First-principles data

Crystal & Space group & System & Functional & Remark & Result \\
\hline
Fe$_{3}$Cr$_{3}$GeAs$_{2}$ & P-62m & (10-10) surface, d$_{slab}$ = 15.3 Å & HISS & - & D(E) averaged from about 0.2 eV below to about 0.2 eV above E$_{F}$ 0.128 states/eV per atom; spin polarization ratio near the Fermi energy 58.66 %; highest spin moment of any atom 3.649 Bohr magnetons \\
Sn$_{2}$Pb$_{3}$S$_{3}$Se$_{2}$ & I4mm & (110) surface, d$_{slab}$ = 5.9 Å & GAM & - & VBM depth below vacuum 4.2 eV \\
K2VBr6 & Fm-3m & (111) surface, 11.7 Å film & r²SCAN & doubtful: the run may have ended in a false, metastable or unconverged electronic or spin state & work function 6.0 eV \\
CoTaZrSi$_{2}$ & I-4m2 & (100) surface, d$_{slab}$ = 3.8 Å & PBEsol+DMFT & - & largest long-lived d-shell local moment in the paramagnetic state 0.243 Bohr magnetons; largest instantaneous d-shell moment m$_{inst}$ 1.450 Bohr magnetons; quasiparticle mass enhancement 1.168 \\